[r2SCAN+rVV10] otherwise H-passivated Ge(001)-2×1 surface, reaction CH3* + H* → CH4(g) (recombinative desorption) at neighbouring atoms of two dimers in one row (Ge-CH3 and Ge-H), surface supercell of 2.56 nm²: d(C–H) at the TS (bond formed) = 1.43 Å, d(Ge–C) at the TS (bond cleaved) = 2.24 Å, d(Ge–H) at the TS (bond cleaved) = 1.91 Å, νi(TS), lower bound = 1293 cm⁻¹
[r2SCAN+rVV10] (000-1)-oriented 4H-SiC in which every outermost carbon atom carries one hydrogen atom, etch step (*Si)CH3 + *Si-H → *Si-*Si + CH4(g) (CH4 leaving, with a neighbour's H; once the site has reacted with 2 H2), in-plane cell area of 0.98 nm² (remark: on the hexagonally stacked one of this polytype's two terraces): C-H distance at the transition state (a bond that the reaction forms) = 1.48 Å, scissile Si–H bond length in the transition structure = 1.80 Å, scissile C–Si bond length in the transition structure = 2.48 Å, lower bound on the wavenumber of the unstable (imaginary) mode at the TS = 1311 cm⁻¹
[r2SCAN+rVV10] InN(0001):H, reaction Al(CH3)3(g) + H* → Al(CH3)2* + CH4(g) (exchange with a surface group; the molecule's C atom bonds to the surface group's H atom, and the rest of the molecule stays on the surface) at a surface In atom, H-covered to 0.75 monolayer, 1.30 nm² periodic surface cell (remark: a carrier lies partly on the slab's underside): d(C–H) at the TS (bond formed) = 1.46 Å, d(Al–C) at the TS (bond cleaved) = 2.12 Å, d(In–H) at the TS (bond cleaved) = 2.06 Å, νi(TS), lower bound = 1105 cm⁻¹
[r2SCAN+rVV10] H-covered Ge(111) surface, apart from the reacting sites, reaction CH3* + H* → CH4(g) (recombinative desorption) at two neighbouring top atoms (Ge-CH3 and Sn-H), surface supercell of 1.25 nm²: d(C–H) at the TS (bond formed) = 1.47 Å, d(Ge–C) at the TS (bond cleaved) = 2.20 Å, d(Sn–H) at the TS (bond cleaved) = 2.05 Å, νi(TS), lower bound = 1267 cm⁻¹